We ran RPBE on rescaled PBEsol geometries on the (310) surface of WSi2 (C11b structure, unreconstructed, vicinal to (110)) (remark: not checked against measurements) and found that its WF is 4.5 eV.
We ran optB88-vdW//rev-vdW-DF2 on the Ni2Al3 (01-11) surface (P-3m1, #164) (outer planes as cut: Ni/Al/Ni/Al at depths of 0.0/0.5/1.1/1.4 Å, axes: 4.0 × 4.0 × 4.9 Å) (remark: not checked against measurements) and found that its WF is 4.7 eV.
When Ti5Si3 (P63/mcm) is measured, the work function is 3.71 eV. We ran RPBE//rev-vdW-DF2 on the Ti5Si3 (10-11) surface (P6_3/mcm, #193) (outer planes as cut: Si/Ti/TiSi/Ti at depths of 0.0/0.1/0.4/0.8 Å) (remark: not checked against measurements) and found that its WF is 3.6 eV.
We ran optB88-vdW//rev-vdW-DF2 on the Mo3Al (210) surface (Pm-3n, #223) (outer planes as cut: AlMo4/Mo/Al/Mo at depths of 0.0/0.6/1.1/1.7 Å) (remark: not checked against measurements) and found that its WF is 4.7 eV.
We ran RPBE//rev-vdW-DF2 on the RhSi (111) surface (Pnma, #62) (outer planes as cut: Si/Rh/Si2/Rh at depths of 0.0/0.2/0.3/0.4 Å, axes: 5.6 × 3.1 × 6.4 Å) (remark: not checked against measurements) and found that its WF is 4.5 eV.
We ran r2SCAN+rVV10//rev-vdW-DF2 on the CuAl (310) surface (C2/m, #12) (outer planes as cut: Cu/Cu/Al/Cu at depths of 0.0/0.3/0.5/0.8 Å, axes: 12.1 × 4.1 × 6.9 Å) (remark: not checked against measurements) and found that its WF is 4.6 eV.
We ran r2SCAN+rVV10 on W(110) with a top layer of composition W0.75Si0.25 (remark: the added element's arrangement is assumed) and found that its WF is 4.8 eV.
When Ta(110) with a top layer of composition Ta0.75W0.25 is calculated with GGA-PBEsol (remark: the added element's arrangement is assumed), the WF is 4.8 eV.
When copper(100) is calculated with RPBE, the WF is 4.3 eV.
Measurements on TaSi2 (P6222) find a work function of 4.71 eV (298 K). We ran rev-vdW-DF2 on the TaSi2 (10-10) surface (P6_422, #181) (outer planes as cut: Si2/Si/Ta2/Si at depths of 0.0/0.7/1.4/2.2 Å) (remark: not checked against measurements) and found that its WF is 4.6 eV.
When the VAl3 (101) surface (I4/mmm, #139) (outer planes as cut: Al/V/Al/Al at depths of 0.0/0.9/1.7/2.6 Å, axes: 3.8 × 3.8 × 8.3 Å) is calculated with optB88-vdW//rev-vdW-DF2 (remark: not checked against measurements), the WF is 4.7 eV.
When bare Ru(10-10) is calculated with r2SCAN+rVV10, the WF is 4.8 eV.
We ran RPBE on r2SCAN+rVV10 geometries on the bare β-Mo2N (001) surface and found that its WF is 3.6 eV.
We ran RPBE on an epitaxial two-monolayer Nb film constrained to the in-plane lattice of its Mo(110) substrate (remark: the added element's arrangement is assumed) and found that its WF is 4.5 eV.
When Al(111) with Ge in a quarter of its top layer is calculated with RPBE (remark: the added element's arrangement is assumed), the WF is 4.0 eV.
Measurements on CoSi2 (Fm-3m) find a work function of 4.4 eV. We ran rev-vdW-DF2 on the (210) surface of CoSi2 (Fm-3m) (outer planes as cut: Co/Si2/Co/Si2 at depths of 0.0/0.6/1.2/1.8 Å) (remark: not checked against measurements) and found that its WF is 4.6 eV.